First-principles data

Calculations on a substitutional Te atom complexed with a C interstitial in elemental silicon (charge +2, C1 symmetry, local vibrational mode: the highest of 5, mainly a stretch of Si-C) with r²SCAN yield a Δω_harm (¹²C→¹³C at defect C) of -25.5 cm^-1 and a ²⁸Si→³⁰Si isotope shift of the harmonic frequency for one Si atom 1.80 Å from the defect's C of -5.9 cm^-1.
With r2SCAN+rVV10, we obtain for (Mg, Si)-codoped w-AlN with Mg on 12.5% and Si on 12.5% of cation sites (fully relaxed Al36Mg6Si6N48 supercell, one special quasi-random structure) a density ρ of 3.239 g cm⁻³, an ω_eff,⊥ of the polar phonons (⊥ c) of 656 cm^-1 and an effective polar phonon frequency along the c axis of 609 cm^-1.
With r2SCAN on r2SCAN+rVV10 geometries, we obtain for a surface Al atom (bonded to 3 O, and to N of the adsorbate; 0.4 Å above the adsorbate-free surface's top heavy atom) beside intact adsorbed trisilylamine on Al2O3(0001) (α phase, clean surface) (adsorbed at a surface density of 0.73 × 10¹⁴ per cm²) (remark: at best metastable, as a reacted form is lower) a net Bader charge of the aluminum atom in the ground state of 2.46 e and a Bader charge on core-ionised Al, counting the hole's positive charge of 2.92 e.
With ωB97M-V/C-PCM//B3LYP-D4 with no outer waters and a literature proton hydration energy, we obtain for the ionization equilibrium [FeCl(H2O)5]⁺ ⇌ H⁺ + [FeCl(OH)(H2O)4] in aqueous media (remark: the same calculation in ωB97M-V/SMD missed its lab check) an acid dissociation constant (pKa) at 25 °C of 8.9.
Calculations on molybdenum substituting for selenium in a free-standing 2H Janus MoSSe single layer with r2SCAN+rVV10 (remark: not checked against measurements) yield a formation energy when neutral (from bcc Mo and solid Se) of 4.87 eV.
Calculations on an Si2=N• dangling bond near the Si3N4/Si(001) interface (3.3 Å into the amorphous Si3N4 from interface 1, total charge 0, reaction: N• + H2 → N-H + H) with r2SCAN+rVV10 (remark: one path at one site in one model; an end point may not be fully relaxed; more than one step, with one saddle converged; not checked against measurements) yield an E_a,rev of 0.34 eV.
Calculations on an In atom (neighbours O at 2.10, 2.14, 2.18, 2.20, 2.22 and 2.28 Å; nearest metal Ga at 2.86 Å; 4.01 Å from the defect) at an O vacancy (charge +1; the missing O was bonded to 2 In and 1 Ga; nearest metals In at 2.4 Å, In at 2.5 Å, Ga at 3.1 Å, Ga at 3.1 Å and In at 3.5 Å) in low-density a-InGaZnO4 (ρ = 5.24 g/cm³) with HSE06 on r2SCAN geometries (remark: a learned potential made the glass; this form is never the stable one in HSE06) yield a s-channel spin population in the atom's projector augmented-wave sphere of 0.005 electrons, a p component of the local spin magnetization in the PAW sphere of 0.003 electrons and a d-orbital spin population in the atom's PAW sphere of 0.001 electrons.
With transition-state theory on RPBE//r2SCAN+rVV10, we obtain for the reaction CH3* + H* → CH4(g) (recombinative desorption) at neighbouring atoms of two dimers in one row (Si-CH3 and Ge-H) on clean Si(001)-(2×1) apart from the reaction site (2.36 nm² slab cell) (remark: r2SCAN+rVV10 missed its lab check on barriers) a common logarithm of the reaction rate constant over the barrier (s⁻¹) at T = 400 °C of -3.3, a common logarithm of the reaction rate constant over the barrier (s⁻¹) at T = 600 °C of 0.4, a common logarithm of the reaction rate constant over the barrier (s⁻¹) at T = 800 °C of 2.8 and a common logarithm of the reaction rate constant over the barrier (s⁻¹) at T = 1000 °C of 4.4.
Calculations on B–N bond cleavage in B(OH)2-NHSiH3 (a cluster model of SiBN) by F⁻ in aqueous solution (associative attack at 1 molar etchant, with 3 more water molecules included explicitly) with DLPNO-CCSD(T)/CBS//B3LYP-D4 plus ωB97M-V/SMD solvation (remark: this method missed its lab check) yield a reactant-complex free energy at 25 °C, referenced to the free reactants of 22.6 kJ/mol, a G(TS1) − G(separated reactants) for B–F formation at 25 °C of 65.6 kJ/mol, a ΔG of the first intermediate (adduct) vs. separated reactants at 25 °C of 44.3 kJ/mol, a relative Gibbs energy of the adduct INT2 (25 °C, separated reactants as zero) of 72.1 kJ/mol, a ΔG(TS3, H transfer) vs. separated reactants at 25 °C of 79.1 kJ/mol and a Gibbs free energy of the third intermediate (adduct) relative to the separated reactants at 25 °C of 70.1 kJ/mol.
Calculations on the loss of one Br ligand from Al(N(CH3)2)Br2* to form Al(N(CH3)2)Br* and Br* on Al3Ti(110) with Al termination with harmonic transition-state theory on r2SCAN+rVV10//rev-vdW-DF2 (remark: the same calculation in rev-vdW-DF2 missed its lab check on barriers) yield a lg(k_fwd/s⁻¹) at 200 °C of 10.6, a lg(k_fwd/s⁻¹) at 300 °C of 11.0, a lg(k_fwd/s⁻¹) at 400 °C of 11.2, a log₁₀(k_−1/s⁻¹), reverse step, per site with θ = 1 for each reacting adsorbate, T = 300 °C of 11.7 and a log10 of the reaction probability per incident gas molecule at 300 °C of 0.0.
With r²SCAN, we obtain for an unsupported 0.62-nm-thick nanosheet with (001) faces, made of Ru2Si [Pnma, #62] (10-atomic-layer slab, Si-terminated on both sides, unrelaxed spacing of 0.24 Å to the subsurface Ru layer, T = 300 K, transport along [010], projected onto atomic spheres) a G_layer/G_total (ballistic, layer 1 from the top, Si) of 2.1 %, a G_layer/G_total (ballistic, layer 2 from the top, Ru) of 19.5 %, a G_layer/G_total (ballistic, layer 3 from the top, Ru) of 13.6 %, a G_layer/G_total (ballistic, layer 4 from the top, Si) of 1.0 % and a G_layer/G_total (ballistic, layer 5 from the top, Ru) of 13.7 %.
With rev-vdW-DF2, we obtain for CH3CH(CH3)NCH2 adsorbed on Ni(111) (remark: this method missed its lab check on binding energies) a free energy of adsorption with harmonic vibrational contributions at 200 °C and 10 Pa of -0.11 eV, a free energy of adsorption with harmonic vibrational contributions at 300 °C and 10 Pa of 0.17 eV and a free energy of adsorption with harmonic vibrational contributions at 400 °C and 10 Pa of 0.45 eV.
With PBEsol on r2SCAN geometries, we obtain for O on Si's site at the stacking fault on (110) in MoSi2 [I4/mmm] (with a shift of 1/4[1-11]) (remark: not checked against measurements; the reference site may not be converged; a lower structure may be missing) a segregation energy at the site closest to the fault plane (negative = bound) of -0.521 eV.
Calculations on the reaction As (second layer) + Si (top layer) → As (top layer) + Si (second layer) (direct exchange between the top two layers; the two bonded atoms swap places directly, with no adatom or vacancy to help) on bare Si(001)-(2×1) surface, biaxial strain +3.0% (2.51 nm² slab cell) with transition-state theory on r2SCAN+rVV10 (remark: not checked against measurements; a bare dimer is flat rather than buckled in some state; a higher saddle may lie on the way; a structure isn't fully relaxed; its electronic state is in doubt; on this stretched face a flat dimer may be lower) yield a common logarithm of the reaction rate constant over the barrier (s⁻¹) at T = 400 °C of 3.6, a common logarithm of the reaction rate constant over the barrier (s⁻¹) at T = 600 °C of 5.8, a common logarithm of the reaction rate constant over the barrier (s⁻¹) at T = 800 °C of 7.2 and a common logarithm of the reaction rate constant over the barrier (s⁻¹) at T = 1000 °C of 8.1.
Calculations on the reaction F(g) → F(surface) on F/W(110) with 28.3 F atoms nm⁻² adsorbed on the originally clean surface (lateral cell area of 0.85 nm²) with RPBE//r2SCAN+rVV10 (remark: r2SCAN+rVV10 missed its lab check; a rebuilt layer, which a real surface needn't reach) yield a ΔE_r averaged over coverage from 0 to this value of -4.18 eV.
With rev-vdW-DF2, we obtain for the W(CO)6 + bare TiN(111) (Ti-terminated) system (1.08 intact molecules per nm²) a shortest adsorbate–surface W–Ti distance of 2.69 Å.
With PBEsol, we obtain for Cl substituting for Si at the coincidence interface of B20 CoSi(001) with bcc Ta(110) (A = 1.15 nm² per solute, coincidence lattice of 6:15 surface meshes, azimuthal rotation 1°, Ta strained by 2.7% and -3.2%) (remark: not checked against measurements; an idealized interface, with no sites tried inside the Ta; the interface was relaxed in a higher electronic state) a ΔE_seg for the lowest-energy segregation site, bulk CoSi substitutional reference (negative = attractive) of -2.24 eV.
Calculations on one Li atom on a free-standing h-BN sheet, one layer thick, with a 21.8° grain boundary built from 5-7 dislocation cores with N-N bonds with rev-vdW-DF2 on r2SCAN+rVV10 geometries (remark: the same calculation in r2SCAN+rVV10 missed its lab check) yield an adsorption energy at the most stable site, relative to the isolated atom (positive = bound) of 1.00 eV, a relative energy of the permeation transition state (reference: isolated atom) of 1.23 eV, an energy change from an adatom on the pristine sheet to the most stable site of -0.83 eV and a transition-state energy of through-layer migration, adatom on the pristine layer as reference of 1.41 eV.
Calculations on an N atom (bonded to 3 C, and to Hf of the surface) of intact adsorbed NEt3 on hydroxylated monoclinic HfO2(-111), with 2.3 terminal OH and 2.3 bridging OH per nm² (coverage 0.76 per nm²) with r2SCAN+rVV10 yield a length of the shortest nitrogen–carbon bond of 1.49 Å, a longest N–C bond of 1.50 Å, an interatomic distance of the N-Hf bond (adsorbate to substrate) of 2.62 Å and a height h above the top non-H atom of the adsorbate-free slab of 1.1 Å.
Calculations on tetragonal P42/nmc Hf0.5Zr0.5O2 with Ge substituting 6.25% of the cations (fully relaxed Hf15Zr15Ge2O64 supercell, one special quasi-random structure) with PBEsol (remark: not checked against measurements) yield a minimum pseudocubic lattice parameter of 5.049 Å, an intermediate pseudocubic lattice parameter of 5.049 Å and a max(a_pc, b_pc, c_pc) of 5.183 Å.
With r2SCAN on r2SCAN+rVV10 geometries, we obtain for a C atom (in C6H5S; bonded to H and 2 C; one of 5 alike) of reacted PhSH (split into C6H5S (on Zr) and H (on O)) on hydroxylated monoclinic ZrO2(-111) surface (4.5 bridging OH/nm²) (adsorbed at a surface density of 0.75 × 10¹⁴ per cm²) (remark: other products may be lower) a net Bader charge of the carbon atom in the ground state of 0.06 e, a Bader charge on core-ionised C, counting the hole's positive charge of -1.24 e, a Bader electron gain ΔN of the adsorbate in response to core ionization (overestimates the transferred charge) of 0.17 and a range of initial-state C 1s core-level shifts among like atoms (max − min) of 0.21 eV.
Calculations on As in place of one Al atom 4.2 Å below the Al/Ni-terminated NiAl(110) surface with rev-vdW-DF2 (remark: this method missed its lab check on pure metals) yield an As-on-Al defect formation energy E_f (chemical potentials: gas-phase AsH3 − 3/2 H2 for As, elemental solid for Al) of 0.88 eV.
Calculations on the gas-phase reaction RhCl3 + H2 → RhHCl2 + HCl with ωB97M(2)//PBE0-D3(BJ) (remark: not checked against measurements; a ground state's spin is unsure) yield a reaction enthalpy at 298 K of -15.4 kJ/mol.
Calculations on acid hydrolysis of the Si–N bond of SiF2-NH in the SiF2NH(SiH2NH)2 ring (silicon nitride cluster model) with H3O⁺ in aqueous solution (associative attack at 1 molar etchant, with 3 more water molecules included explicitly) with PBE0-D3(BJ)/SMD//B3LYP-D4 (remark: this method missed its lab check; the change with temperature is unreliable; ωB97M-V's Si-N barriers are far below those from measured etch rates) yield a log₁₀(k_TST/s⁻¹) per bond (80 °C, [etchant] = 1 M) of 1.8 and a log₁₀(k_TST/s⁻¹) per bond (160 °C, [etchant] = 1 M) of 2.0.